{"formula": "bare Cu(111) surface", "case": "ordered monolayer of the sulfonic acid C18H38O3S (R-SO3H → RSO3* + ½ H2, R = octadecyl), Γ = 3.64 molecules nm⁻², 1/cell", "xc": "BEEF-vdW on rev-vdW-DF2 geometries", "remark": "this kind of calculation missed its lab check; such changes were mostly too negative", "change in work function on coating [eV]": 0.18}